Calculated properties

Task: estimate the MS-B86bl result for a 2D sheet of HfSeTe [Pm] (thickness 1 layer) (remark: doubtful: it includes the strain energy of another functional's geometry).
Answer: energy of formation -1.08 eV per atom

Q: What does PBEsol give for Mg<sub>8</sub>Ag<sub>6</sub>Sn [R-3]?
A: The energy of formation is -0.15 eV per atom.

Q: What does OFR2 give for TiSi<sub>3</sub>C<sub>4</sub> [Cm] (remark: doubtful: it includes the strain energy of another functional's geometry)?
A: The energy of formation is -0.20 eV per atom.

Task: estimate the PBEsol result for BaPdIn [P2<sub>1</sub>3].
Answer: energy of formation -0.55 eV per atom

Q: What does PET-OMat-S (machine-learned potential) give for Y6SiTe3S2 [C2/m]?
A: The energy of formation is -1.54 eV per atom.

Q: What does r2SCAN+SOC give for LaYAu<sub>2</sub>Ge<sub>2</sub> [Imm2] (remark: doubtful: it includes the strain energy of another functional's geometry)?
A: The energy of formation is -0.95 eV per atom.

Task: estimate the SG4 result for CaLaZn [I4mm] (remark: doubtful: it includes the strain energy of another functional's geometry).
Answer: energy of formation -0.13 eV per atom

Task: estimate the PET-MAD-S 1.6+D3(BJ) (machine-learned potential) result for a sheet of ZrPt2S2Se4 [Cm] (1 layer).
Answer: energy of formation -0.76 eV per atom

Task: estimate the HSE06 result for MoRu<sub>2</sub>Co [P-6m2] (remark: doubtful: it includes the strain energy of another functional's geometry).
Answer: energy of formation 0.17 eV per atom

Task: estimate the r2SCAN+SOC result for CuAgZnSnS<sub>4</sub> [P2<sub>1</sub>].
Answer: energy of formation -0.50 eV per atom

Q: What does WC give for Ba<sub>2</sub>SrAu<sub>6</sub> [P6/mmm] (remark: doubtful: it includes the strain energy of another functional's geometry)?
A: The energy of formation is -0.70 eV per atom.

Q: What does r2SCAN give for YCu<sub>4</sub>As<sub>2</sub> [P4<sub>2</sub>/mnm]?
A: The energy of formation is -0.50 eV per atom.

Q: What does MACE-MPA-0 (machine-learned potential) give for Ga<sub>4</sub>Se<sub>3</sub>S<sub>2</sub> [C2/m]?
A: The energy of formation is -0.45 eV per atom.

Q: What does rev-vdW-DF2 give for Pt2Se3S [P2/m]?
A: The energy of formation is -0.39 eV per atom.

Task: estimate the PET-OMAD-S (machine-learned potential) result for Ca<sub>3</sub>LaY<sub>4</sub>C<sub>16</sub> [I4mm].
Answer: energy of formation -0.06 eV per atom

Q: What does SevenNet-l3i5 (machine-learned potential) give for SrIrZn<sub>2</sub> [P6<sub>3</sub>/mmc]?
A: The energy of formation is -0.35 eV per atom.

Task: estimate the SevenNet-0 (machine-learned potential) result for PdCu<sub>8</sub> [I4/mmm].
Answer: energy of formation -0.04 eV per atom

Q: What does r2SCAN give for Ag<sub>8</sub>InGa<sub>2</sub> [Cm]?
A: The energy of formation is 0.00 eV per atom.

Q: What does rev-vdW-DF2 give for Hf4MoPd [P4/mmm] (remark: doubtful: it includes the strain energy of another functional's geometry)?
A: The energy of formation is -0.25 eV per atom.

Task: estimate the mBEEF result for Mg<sub>2</sub>SSe [Pmn2<sub>1</sub>].
Answer: energy of formation -1.52 eV per atom

Task: estimate the r2SCAN result for La<sub>2</sub>AgGa<sub>2</sub> [P4/mbm].
Answer: energy of formation -0.53 eV per atom

Task: estimate the r2SCAN+D3(BJ)-ATM result for Ti<sub>3</sub>Ru<sub>2</sub> [P4/mmm] (remark: doubtful: it includes the strain energy of another functional's geometry).
Answer: energy of formation -0.67 eV per atom

Q: What does optB86b-vdW give for Fe<sub>2</sub>Al<sub>3</sub>Si [Fd-3m] (remark: doubtful: it includes the strain energy of another functional's geometry)?
A: The energy of formation is -0.42 eV per atom.

Q: What does r2SCAN give for AuIn₃N₄Sr₄ [I4mm, tetragonal]?
A: The energy of formation is -0.56 eV per atom.

Task: estimate the vdW-DF2 result for ZnAlGaSeTe<sub>3</sub> [P1].
Answer: energy of formation -0.58 eV per atom

Task: estimate the r2SCAN result for AuAsTe [Pnma] (remark: doubtful: it includes the strain energy of another functional's geometry).
Answer: energy of formation 0.01 eV per atom

Q: What does HSE06 give for Ta3Mo2Fe [P4/mmm] (remark: doubtful: it includes the strain energy of another functional's geometry)?
A: The energy of formation is -0.09 eV per atom.

Q: What does PET-MAD-S 1.6 (machine-learned potential) give for BaIn<sub>4</sub>Sb<sub>2</sub> [C2/m]?
A: The energy of formation is -0.40 eV per atom.

Task: estimate the r2SCAN result for BaInGe [P3m1].
Answer: energy of formation -0.61 eV per atom

Task: estimate the MACE-MPA-0 (machine-learned potential) result for In6GaB3P4As6 [C2].
Answer: energy of formation 0.01 eV per atom

Task: estimate the r2SCAN result for Ba2AgSbO6 [I4/m].
Answer: energy of formation -1.90 eV per atom

Task: estimate the r2SCAN result for CdSnS2 [P63mc].
Answer: energy of formation -0.54 eV per atom